Simulation summary

Q: What does PET-MAD, on structures that it relaxed and DFT didn't give for the (100) surface of antiperovskite Fe3SnC (Pm-3m) (remark: on the Fe2C side of (100), nearest to Fe)?
A: The ΔE‡(H2* dissociation, MLIP//MLIP) is 0.09 eV, the MLIP transition-state energy for H2 dissociation on MLIP-relaxed structures is -0.43 eV and the co-adsorption energy of neighbouring H2 fragments from a machine-learning interatomic potential at its own optimised geometries is -1.03 eV.

Q: What does PET-MAD, on structures that it relaxed and DFT didn't give for Mn3InC(100) (Pm-3m) (remark: on the Mn2C side of (100), nearest to Mn)?
A: The ΔE‡(H2* dissociation, MLIP//MLIP) is 0.05 eV, the MLIP transition-state energy for H2 dissociation on MLIP-relaxed structures is -0.56 eV and the co-adsorption energy of neighbouring H2 fragments from a machine-learning interatomic potential at its own optimised geometries is -1.35 eV.

Task: estimate the PET-MAD, on structures that it relaxed and DFT didn't result for the (001) surface of MgZrCu2Sn2 (P-4m2) (remark: on the first side of (001), nearest to Cu and Zr).
Answer: ΔE‡(H2* dissociation, MLIP//MLIP) 0.18 eV and MLIP transition-state energy for H2 dissociation on MLIP-relaxed structures -0.17 eV